tetragonal La2CoAl4Ge2 in #139 / r2SCAN meta-GGA / shortest Co–Al distance 2.46 angstrom / shortest Al–Ge distance 2.78 angstrom / shortest La–Ge distance 3.05 angstrom
monoclinic ScPt2Ga2 in #11 / r2SCAN meta-GGA / shortest Pt–Ga distance 2.46 angstrom / shortest Sc–Pt distance 2.82 angstrom
RbIn2NpBr6 in R3 / r2SCAN+rVV10 / shortest Np–Br distance 2.88 angstrom / shortest In–Br distance 3.14 angstrom / shortest Rb–Br distance 3.30 angstrom
monoclinic Pb3Se2At2 in #12 / r2SCAN+rVV10 / shortest Pb–Se distance 2.90 angstrom / shortest Pb–At distance 3.29 angstrom
orthorhombic Zr8MoSn2 in #71 / r2SCAN meta-GGA / shortest Zr–Mo distance 2.63 angstrom / shortest Zr–Zr distance 3.04 angstrom / shortest Zr–Sn distance 3.08 angstrom
orthorhombic LaAl3 in #63 / r2SCAN meta-GGA / shortest Al–Al distance 2.52 angstrom / shortest La–Al distance 3.33 angstrom
rhombohedral Pd in #166 / r2SCAN meta-GGA / shortest Pd–Pd distance 2.76 angstrom
rhombohedral Tl2AgSn3S8 in #160 / r2SCAN+rVV10 / shortest Sn–S distance 2.55 angstrom / shortest Ag–S distance 2.60 angstrom / shortest Tl–S distance 2.98 angstrom
monoclinic Na3MnRh2S6 in #12 / r2SCAN meta-GGA / shortest Rh–S distance 2.40 angstrom / shortest Mn–S distance 2.42 angstrom / shortest Na–S distance 2.75 angstrom
tetragonal Ag2AuAsS4 in #82 / r2SCAN meta-GGA / shortest As–S distance 2.22 angstrom / shortest Au–S distance 2.48 angstrom / shortest Ag–S distance 2.54 angstrom
monoclinic Cs2CePaSe4 in #10 / r2SCAN+rVV10 / shortest Pa–Se distance 2.94 angstrom / shortest Ce–Se distance 3.00 angstrom / shortest Cs–Se distance 3.56 angstrom
hexagonal Nb4InSnC2 in #187 / r2SCAN meta-GGA / shortest Nb–C distance 2.19 angstrom / shortest Nb–Sn distance 2.98 angstrom / shortest Nb–In distance 3.04 angstrom
monoclinic Ag2SbAsTe4 in #10 / r2SCAN+rVV10 / shortest Ag–Te distance 2.93 angstrom / shortest As–Te distance 2.96 angstrom / shortest Sb–Te distance 3.03 angstrom
Ca8Bi5Te in I-4 / r2SCAN+rVV10 / shortest Ca–Bi distance 3.20 angstrom / shortest Ca–Te distance 3.21 angstrom
tetragonal Rb2PaPuO6 in #123 / r2SCAN+U / shortest Pu–O distance 2.14 angstrom / shortest Pa–O distance 2.17 angstrom / shortest Rb–O distance 3.03 angstrom
cubic YMgPd4 in #216 / r2SCAN meta-GGA / shortest Pd–Pd distance 2.65 angstrom / shortest Mg–Pd distance 3.12 angstrom / shortest Y–Pd distance 3.12 angstrom
triclinic C15H16O4S in #2 / r2SCAN+rVV10 / shortest C–H distance 1.08 angstrom / shortest C–O distance 1.35 angstrom / shortest C–C distance 1.38 angstrom / shortest O–S distance 1.43 angstrom
tetragonal Mg2NiCu in #123 / r2SCAN meta-GGA / shortest Mg–Ni distance 2.63 angstrom / shortest Mg–Cu distance 2.69 angstrom
PdCu2Au in Fm-3m / r2SCAN meta-GGA / shortest Cu–Au distance 2.62 angstrom / shortest Pd–Cu distance 2.62 angstrom
orthorhombic Pd3Bi2P in #63 / r2SCAN meta-GGA / shortest Pd–P distance 2.26 angstrom / shortest Pd–Bi distance 2.71 angstrom
BaNbS3 in P63/mmc / r2SCAN meta-GGA / shortest Nb–S distance 2.49 angstrom / shortest Ba–S distance 3.46 angstrom
trigonal Ca10(AsO4)6Se in #147 / r2SCAN meta-GGA / shortest As–O distance 1.68 angstrom / shortest Ca–O distance 2.33 angstrom / shortest Ca–Se distance 3.07 angstrom
triclinic Gd2Te4SO14 in #2 / r2SCAN meta-GGA / shortest S–O distance 1.47 angstrom / shortest Te–O distance 1.84 angstrom / shortest Gd–O distance 2.19 angstrom
monoclinic C14H14CdN6O3S2 in #15 / r2SCAN+rVV10 / shortest O–H distance 0.97 angstrom / shortest N–H distance 1.01 angstrom / shortest C–H distance 1.08 angstrom / shortest C–N distance 1.17 angstrom / shortest C–O distance 1.24 angstrom / shortest C–C distance 1.38 angstrom
monoclinic ErNiO3 / r2SCAN+U / shortest Ni–O distance 1.88 angstrom / shortest Er–O distance 2.21 angstrom
triclinic Li2Cd3(SeO3)4 in #2 / r2SCAN meta-GGA / shortest Se–O distance 1.66 angstrom / shortest Li–O distance 1.94 angstrom / shortest Cd–O distance 2.22 angstrom
orthorhombic C9H12N4S2 in #43 / r2SCAN+rVV10 / shortest C–H distance 1.08 angstrom / shortest C–N distance 1.36 angstrom / shortest C–S distance 1.68 angstrom
orthorhombic RbKPuO4 in #63 / r2SCAN+U / shortest Pu–O distance 1.88 angstrom / shortest Rb–O distance 2.81 angstrom / shortest K–O distance 2.88 angstrom
monoclinic Ti8AlBi2 in #12 / r2SCAN meta-GGA / shortest Ti–Ti distance 2.72 angstrom / shortest Ti–Al distance 2.81 angstrom / shortest Ti–Bi distance 2.90 angstrom
monoclinic AcCI in #12 / r2SCAN+rVV10 / shortest C–C distance 1.32 angstrom / shortest Ac–C distance 2.62 angstrom / shortest Ac–I distance 3.36 angstrom
monoclinic RbVOCl4 in #5 / r2SCAN+rVV10 / shortest V–O distance 1.57 angstrom / shortest V–Cl distance 2.25 angstrom / shortest Rb–Cl distance 3.30 angstrom
monoclinic Ca4Ni2RhC5 in #12 / r2SCAN meta-GGA / shortest C–C distance 1.29 angstrom / shortest Ni–C distance 1.79 angstrom / shortest Rh–C distance 1.96 angstrom / shortest Ca–C distance 2.52 angstrom